DFT results

## cleavage of the Ga–O bond by aqueous HF2⁻ in the GaF2(H2O)-OGa(OH)2(H2O) cluster model of Ga2O3, microsolvated by 3 extra waters, 1 mol/L etchant, metal binds the entering ligand first
PBE0-D3(BJ)/SMD//B3LYP-D4 results
remark: this method missed its lab check; includes the metal's uptake of water; the metal may hold too few waters; forms with a further bridge, which can be much lower, were left out
ΔG(INT1) at 25 °C relative to separated reactants (scissile bond intact, incoming non-water ligand coordinated to the metal): -27.4 kJ mol⁻¹